Computed values

Task: estimate the DFT-PBEsol result for NaAu2 (Fd-3m).
Answer: electron-phonon-coupling-weighted log-average phonon energy 8.4 meV and twice the first moment of the Eliashberg function α²F(ω) 26 meV²

Q: What does DFT-PBEsol give for Zn2Pd3TiH (P4/mmm)?
A: The electron-phonon-coupling-weighted log-average phonon energy is 25.5 meV, the defect-free London length λ_L is 40 nm, the superconducting coherence length in the clean limit is 4643 nm and the twice the first moment of the Eliashberg function α²F(ω) is 991 meV².

Task: estimate the DFT-PBEsol result for Au3PtCa2Ba (Imm2).
Answer: electron-phonon-coupling-weighted log-average phonon energy 7.2 meV and twice the first moment of the Eliashberg function α²F(ω) 32 meV²

Task: estimate the DFT-PBEsol result for Ga2PdLi (Fm-3m).
Answer: electron-phonon-coupling-weighted log-average phonon energy 11.8 meV, defect-free London length λ_L 33 nm, superconducting coherence length in the clean limit 3169 nm, twice the first moment of the Eliashberg function α²F(ω) 125 meV² and thermodynamic critical magnetic field at 0 K 2 mT

Q: What does DFT-PBEsol give for In3TlTe2 (P3m1)?
A: The electron-phonon-coupling-weighted log-average phonon energy is 4.6 meV, the defect-free London length λ_L is 66 nm, the superconducting coherence length in the clean limit is 586 nm, the relative spread of the superconducting gap Δ_k across the Fermi surface is 46 % and the twice the first moment of the Eliashberg function α²F(ω) is 32 meV².

Task: estimate the DFT-PBEsol result for Pt2AcLaSi2 (P-6m2).
Answer: electron-phonon-coupling-weighted log-average phonon energy 10.6 meV, defect-free London length λ_L 68 nm, superconducting coherence length in the clean limit 39 nm, relative spread of the superconducting gap Δ_k across the Fermi surface 44 % and twice the first moment of the Eliashberg function α²F(ω) 223 meV²

Q: What does DFT-PBEsol give for AuAgRa (Pmmm)?
A: The electron-phonon-coupling-weighted log-average phonon energy is 6.4 meV and the twice the first moment of the Eliashberg function α²F(ω) is 14 meV².

Q: What does DFT-PBEsol give for MgLa2 (I4/mmm)?
A: The electron-phonon-coupling-weighted log-average phonon energy is 6.8 meV, the defect-free London length λ_L is 64 nm, the superconducting coherence length in the clean limit is 64 nm, the relative spread of the superconducting gap Δ_k across the Fermi surface is 32 % and the twice the first moment of the Eliashberg function α²F(ω) is 69 meV².

Q: What does DFT-PBEsol give for BiRhSc (F-43m)?
A: The electron-phonon-coupling-weighted log-average phonon energy is 13.8 meV, the defect-free London length λ_L is 55 nm, the superconducting coherence length in the clean limit is 865 nm and the twice the first moment of the Eliashberg function α²F(ω) is 123 meV².

Q: What does DFT-PBEsol give for Tc (P-3m1)?
A: The electron-phonon-coupling-weighted log-average phonon energy is 17.7 meV, the defect-free London length λ_L is 37 nm, the superconducting coherence length in the clean limit is 20 nm, the relative spread of the superconducting gap Δ_k across the Fermi surface is 34 % and the twice the first moment of the Eliashberg function α²F(ω) is 411 meV².

Task: estimate the DFT-PBEsol result for ThPd5 (P-62m).
Answer: electron-phonon-coupling-weighted log-average phonon energy 6.6 meV and twice the first moment of the Eliashberg function α²F(ω) 27 meV²

Q: What does DFT-PBEsol give for IrMoTi2 (Fm-3m)?
A: The electron-phonon-coupling-weighted log-average phonon energy is 22.8 meV, the defect-free London length λ_L is 41 nm, the superconducting coherence length in the clean limit is 215 nm, the relative spread of the superconducting gap Δ_k across the Fermi surface is 58 % and the twice the first moment of the Eliashberg function α²F(ω) is 326 meV².

Q: What does DFT-PBEsol give for L10 ZnPt (P4/mmm)?
A: The electron-phonon-coupling-weighted log-average phonon energy is 12.1 meV and the twice the first moment of the Eliashberg function α²F(ω) is 33 meV².

Task: estimate the DFT-r2SCAN result for ScAl3 (I4/mmm).
Answer: electron-phonon-coupling-weighted log-average phonon energy 26.1 meV and electron–phonon coupling constant times mean square phonon energy in r2SCAN 251 meV²

Q: What does DFT-PBEsol give for Ag3Sn (Pm-3m)?
A: The electron-phonon-coupling-weighted log-average phonon energy is 9.2 meV and the twice the first moment of the Eliashberg function α²F(ω) is 42 meV².

Task: estimate the DFT-PBEsol result for Ru3TaH (Pm-3m).
Answer: electron-phonon-coupling-weighted log-average phonon energy 21.7 meV, defect-free London length λ_L 36 nm, superconducting coherence length in the clean limit 115 nm, relative spread of the superconducting gap Δ_k across the Fermi surface 67 % and twice the first moment of the Eliashberg function α²F(ω) 657 meV²